Computed values

According to r²SCAN+rVV10, CrNb (space group Pm-3m, No. 221) has a density of states within about 0.4 eV of the Fermi level of 1.014 states/eV per atom.

At the HSEsol level, Co2In3Zr3 (space group P31m, No. 157) shows a density of states within about 0.4 eV of the Fermi level of 0.370 states/eV per atom.

According to r²SCAN+SOC, substitutional zirconium on the niobium site (site 3 of 6) in Nb3S5 (space group P1, No. 1) (1 of 12 replaced) (remark: doubtful: it includes the strain energy of another functional's geometry) has a substitution energy of -0.79 eV.

At the rev-vdW-DF2 level, a freestanding sheet of MoSe4Ti (space group C2/m, No. 12) (1-layer) shows a density of states within about 0.2 eV of the Fermi level of 0.604 states/eV per atom.

At the DFT-PBEsol level, GaIn5Mg4 (space group P-1, No. 2) (remark: without LO-TO splitting) shows a highest zone-center phonon of 212 cm-1.

At the SCAN level, a neutral selenium-on-germanium antisite in GeSe2 (germanium diselenide) (space group I-42d, No. 122) (Ge-rich case, periodic cell with 30 atoms) (remark: doubtful: it includes the strain energy of another functional's geometry) shows a formation energy of 2.79 eV.

At the DFT-PBEsol level, the (100) surface plane of GeHfS (space group P4/nmm, No. 129) (t_film = 3.6 Å) shows a mean distance to the nearest neighbour of 2.468 Å, a distance between the film's outermost nuclei of 3.030 Å and a shortest distance between two atoms of 2.457 Å.

At the DFT-r2SCAN level, substitutional tin on the platinum site in L11 CuPt (6.25% Sn-doped) shows a lattice constant a of 2.736 Å, a lattice constant c of 12.75 Å, a mean distance from the doped site to its 12 nearest neighbours of 2.722 Å and a change in volume per atom of 1.208 %.

At the r²SCAN+rVV10 level, a neutral N vacancy (site 1 of 2) in YTaN2O (space group Pmc21) (40-atom cell, from the pure elements) shows a formation energy of 3.77 eV.

According to HSE12, the (010) surface of Sr2GaSbP (space group P21/m) (8.8 Å film) has a calculated smallest direct gap of 1.409 eV.

According to PBEsol+DMFT, substitutional carbon on the nitrogen site (5-fold site) in Ca3MnN3 (space group Cmcm, No. 63) (1 of 12 replaced) has a largest lasting moment of a d shell in the paramagnet of 2.039 μB and a largest instantaneous moment of a d shell of 2.478 μB.

According to HISS, the (10-10) surface of PbSnS2 (space group P-3m1) (8.3 Å film) (remark: doubtful: it includes the strain energy of another functional's geometry) has a surface energy of 0.27 J/m2.

According to DFT-PBEsol, Ge7Ru3 (space group Im-3m, No. 229) has a density of states within about 0.4 eV of the Fermi level of 0.467 states/eV per atom.

According to TASK, a neutral hydrogen interstitial defect in B3Ca4LiN6 (space group Im-3m, No. 229) (28-site supercell) has a calculated widest gap near the Fermi level of 2.028 eV and a calculated gap between filled and empty levels of 1.230 eV.

At the DFT-HSE06 level, the (110) surface plane of InNiSc2 (space group P4/mmm, No. 123) (t_film = 6.7 Å) (remark: doubtful: it includes the strain energy of another functional's geometry) shows a surface energy of 1.24 J/m2.

At the DFT-HSE06 level, the (110) surface plane of half-Heusler GaLiSi (t_film = 16.4 Å) (remark: doubtful: it includes the strain energy of another functional's geometry) shows a surface energy of 0.91 J/m2.

According to DFT-r2SCAN, ReS9TeW4 (space group Cm, No. 8) has a magnetic moment of 0.06 μB/atom.

According to DFT-r2SCAN, the (001) surface plane of Cu5Rh2 (space group C2/c, No. 15) (t_film = 10.0 Å) has a surface energy of 2.17 J/m2.

At the evGW0@r²SCAN level, a neutral silicon-on-germanium antisite (site 8 of 8) in Ge2Si (space group Pmm2, No. 25) (48-site supercell) shows a calculated widest gap near the Fermi level of 0.642 eV and a calculated gap between filled and empty levels of 0.642 eV.

At the DFT-r2SCAN level, Au8Ba15Ca8Zr (space group I4mm, No. 107) shows a density of states within about 0.4 eV of the Fermi level of 0.979 states/eV per atom.

According to DFT-HSE06, the (010) surface plane of InLiMgO3 (space group Imm2, No. 44) (t_film = 4.3 Å) has an electron affinity of 2.70 eV.

According to PET-OMat-S (machine-learned potential), a neutral indium-on-iridium antisite in InIr2Ti2 (space group P4/mbm, No. 127) (relative to the pure elements, supercell of 40 atoms) has a formation energy of 1.60 eV.

At the DFT-PBEsol level, HfO4Zr7 (space group Cm, No. 8) shows a density of states within about 0.4 eV of the Fermi level of 0.488 states/eV per atom, a shear modulus (Hill average) of 103.1 GPa, a Young's modulus (Hill average) of 257.4 GPa, a highest zone-centre vibration of the computed cell of 444.3 cm⁻¹, an energy of mixing from Zr2O and Hf2O in the Pnnm structure of 0.467 meV/atom and a Poisson's ratio (Hill average) of 0.248.

At the DFT-PBEsol level, the (100) surface plane of Hg2Te3Zn (space group I-4m2, No. 119) (t_film = 9.0 Å) shows a calculated smallest direct gap of 0.837 eV.